{"compound": "SnSb2Te3", "space_group": "#164", "method": "DFT-r2SCAN", "net spin moment [μ_B/atom]": 0.00}
{"compound": "InHf3N2", "space_group": "#194", "method": "DFT (LDA)", "net spin moment [μ_B/atom]": 0.00}
{"compound": "CuFeO3", "space_group": "#12", "method": "r²SCAN+U", "remark": "the magnetic order is undecided", "net spin moment [μ_B/atom]": 0.00}
{"compound": "KCaSb", "space_group": "P4/nmm", "method": "DFT-r2SCAN", "net spin moment [μ_B/atom]": 0.00}
{"compound": "Fe2Co2Ge", "space_group": "#166", "method": "DFT-r2SCAN", "net spin moment [μ_B/atom]": 1.72}
{"compound": "Ti3CrCo2", "space_group": "#65", "method": "r²SCAN+rVV10", "net spin moment [μ_B/atom]": 0.35}
{"compound": "MgZn7Ta8O28", "space_group": "#5", "method": "r²SCANh", "net spin moment [μ_B/atom]": 0.00}
{"compound": "Zr3O", "space_group": "#155", "method": "DFT-r2SCAN", "net spin moment [μ_B/atom]": 0.00}
{"compound": "Au3SnP7", "space_group": "#11", "method": "r²SCAN+rVV10", "net spin moment [μ_B/atom]": 0.00}
{"compound": "SiAs2Se4", "space_group": "#8", "method": "rev-vdW-DF2", "net spin moment [μ_B/atom]": 0.00}
{"compound": "Fe2Nb5VSe20", "space_group": "#6", "method": "r²SCAN+rVV10", "remark": "the magnetic order is undecided", "net spin moment [μ_B/atom]": 0.00}
{"compound": "Sr5Bi2O2", "space_group": "#46", "method": "DFT-r2SCAN", "net spin moment [μ_B/atom]": 0.00}
{"compound": "GdMo5O8", "space_group": "P21/c", "method": "DFT-r2SCAN", "remark": "the magnetic order is undecided", "net spin moment [μ_B/atom]": 0.00}
{"compound": "Ti2Co11", "space_group": "#166", "method": "DFT-r2SCAN", "net spin moment [μ_B/atom]": 1.25}
{"compound": "triclinic Ag2Mo2O7", "method": "DFT-HSE06", "net spin moment [μ_B/atom]": 0.00}
{"compound": "La2Co2Ag", "space_group": "#65", "method": "DFT-r2SCAN", "net spin moment [μ_B/atom]": 0.00}